Formula, Space group, Theory, Formation energy [eV per atom]
Hg2 Pt3, P-3m1, RPA@r2SCAN, 0.1